DFT results

At the HSE06 hybrid DFT level, Ag$_2$Ge$_2$Si$_2$As$_5$P [P1] shows a calculated band gap of 0.0 eV.
At the PET-MAD-S 1.6+D3(BJ) (machine-learned potential) level, Zn$_2$HgCdSe$_4$ [Cm] (-2% uniaxial strain along [100]) shows a volume of 25 Å³/atom.
According to HSE06 hybrid DFT, GaMo$_6$Ge [Pm-3] has a density of states within about 0.4 eV of the Fermi level of 0.403 states/eV per atom.
According to r2SCAN meta-GGA, PbNa$_2$I$_4$ [Cmmm] (+2.4% biaxial strain in the (001) plane) has a lattice constant a of 9.359 Å, a lattice constant b of 13.35 Å, a lattice constant c of 4.544 Å, a density of 4.453 g/cm³, a mean distance to the nearest neighbour of 3.255 Å and a shortest distance from Na to its first shell of neighbours of 3.262 Å.
At the r2SCAN meta-GGA level, Co$_2$NbMg [P4/mmm] (remark: doubtful) shows a mean Fermi velocity of 3.524 10⁵ m/s.
Experimentally, MgGeO3 (ilmenite structure, R-3) has a transverse speed of sound of 4.21 km/s (polycrystal). According to rev-vdW-DF2, MgGeO$_3$ (magnesium metagermanate) [Pmma] has a transverse speed of sound in a polycrystal of 3.006 km/s and an elastic Debye temperature of 441.3 K.
According to DFT (PBEsol), CoSrS$_2$O$_8$ [C2/m] has a lowest optical phonon at the zone centre (negative if imaginary) of -54.04 cm⁻¹.
At the DFT (PBEsol) level, Ga$_2$AlRb$_3$O$_6$ [C2/m] shows a mean distance from the Rb site to its 6 nearest neighbours of 2.753 Å.
According to vdW-DF3-opt1, LaAgNiZn [R3m] has a density of states within about 0.2 eV of the Fermi level of 0.618 states/eV per atom and a mean Fermi velocity of 4.471 10⁵ m/s.
According to DFT (PBEsol), NbInO$_3$ [R3m] (remark: without LO-TO splitting) has a highest zone-center phonon frequency of 564 cm-1.
According to rVV10, Sc$_4$SnTe$_7$ [P-3m1] has a volume of 31 Å³/atom.
According to DFT (PBEsol), MgLiCsTe$_2$ [C2/m] (remark: doubtful) has a hole mass (harmonic mean over directions) of 0.610 m_e.
According to BEEF-vdW, AlGa$_2$ZnCa [I-4m2] has a formation energy of -0.3 eV/atom.
At the SG4 level, GaAl$_3$P$_2$Bi$_2$ [R3m] (+1.5% biaxial strain in the (0001) plane, other dimensions held) (remark: without LO-TO splitting) shows a highest zone-center phonon frequency of 410 cm-1.
According to GAM, GaVO$_4$ (gallium orthovanadate) [I-4] (remark: without LO-TO splitting) has a highest zone-center phonon frequency of 921 cm-1.
According to r²SCAN-L, AlCuIrNb [F-43m] has a volume of 15 Å³/atom.
At the DFT (PBEsol) level, SnSc$_2$GeO$_7$ [Cm] shows a static dielectric constant of 14.
At the DFT (PBEsol) level, Sr2Sb2O2S3 [C2/m] shows a volume of 21 Å³/atom.
At the PET-OMat-S (machine-learned potential) level, LaMnCoGe2 [I-4m2] shows a highest zone-centre vibration of the computed cell of 269.7 cm⁻¹ and an energy of mixing from LaMn2Ge2 and LaCo2Ge2 in the I4/mmm structure of 4.053 meV/atom.
According to HSE06 hybrid DFT, Ga$_2$Cu$_2$ZrLa [P-6m2] has a density of states within about 0.2 eV of the Fermi level of 0.841 states/eV per atom.
At the MACE-MPA-0 (machine-learned potential) level, Sn8GeSi [I-4] shows an elastic constant C44 of 16.14 GPa, a highest zone-centre vibration of the computed cell of 270.6 cm⁻¹, an energy of mixing from Ge9Si and Sn9Si in the I-4 structure of 17.18 meV/atom, a Poisson's ratio (Hill average) of 0.350, a Vickers hardness (empirical estimate) of 1.976 GPa and a longitudinal speed of sound in a polycrystal of 3.252 km/s.
At the OFR2 level, Ni$_2$W [Immm] (on the lattice of WPt2) shows a density of states within about 0.2 eV of the Fermi level of 0.813 states/eV per atom and a mean Fermi velocity of 3.382 10⁵ m/s.
According to r2SCAN meta-GGA, HgSbAs [P3m1] has a lattice constant a of 4.001 Å, a lattice constant c of 5.889 Å, a density of 8.080 g/cm³ and a mean distance to the nearest neighbour of 2.869 Å.
At the r2SCAN meta-GGA level, InGa4Al3P8 [R3m] shows a lowest optical phonon at the zone centre (negative if imaginary) of 39.56 cm⁻¹, a mean lattice thermal conductivity at 300 K of 35.37 W/(m K), a lattice thermal conductivity across the c axis at 300 K of 44.27 W/(m K), a lattice thermal conductivity along the c axis at 300 K of 17.56 W/(m K) and a mean lattice thermal conductivity at 300 K with a single isotope of each element of 36.35 W/(m K).